We ran DFT (r2SCAN) on H1 Pd1 [Fm-3m, no. 225] and found that its bulk modulus under hydrostatic pressure is 187 GPa.
When Rb2 S3 Zr1 [Cmcm, no. 63] is calculated with r2SCAN+rVV10, under hydrostatic pressure, the bulk modulus under hydrostatic pressure is 26 GPa.
When antifluorite K2Te is calculated with r2SCAN+rVV10, under hydrostatic pressure, the bulk modulus under hydrostatic pressure is 15 GPa.
When K1 S2 Sb1 [P2_1/c, no. 14] is calculated with r2SCAN+rVV10, under hydrostatic pressure, the bulk modulus under hydrostatic pressure is 14 GPa.
When Bi1 Br1 Cl5 Li3 [P1, no. 1] is calculated with r2SCAN, under hydrostatic pressure, the bulk modulus under hydrostatic pressure is 24 GPa.
When O6 Te1 W1 [R-3, no. 148] is calculated with r2SCAN, under hydrostatic pressure, the bulk modulus under hydrostatic pressure is 71 GPa.